Computed values

Formula & Space group & Functional & E$_{f}$ [eV atom⁻¹] \\
\hline
TlIn2P3 & I-4m2 & DFT-PBE & -0.08 \\